Simulation summary

At the HSE06 at r2SCAN's lattice level, a nitrogen-on-oxygen substitution paired with a vacant oxygen site in argutite (GeO₂) (charge state -1, C1 symmetry) shows a mean separation of the defect's nitrogen atom from 3 neighbouring germanium atoms of 1.827 angstrom.